When the band of the bend of OH bonded to Ta (one mode per cell) at the reacting site after the step Ta-O-H* + HfCl4 → Ta-O-HfCl3* + HCl (earlier: TaCl5 binds at O-H and loses Cl as HCl, then H2O replaces the grafted group's Cl with OH, releasing HCl (four times)) on (101) surface of α-cristobalite SiO₂ with 4.9 Q³ silanols/nm² (1.6 nm² surface cell) is calculated with r2SCAN+rVV10 (remark: such values missed their lab check in r2SCAN+rVV10; the product may have lower forms), the harm. freq. is 514 cm^-1 and the harmonic frequency ω of the deuterated analog (D for H) is 404 cm^-1.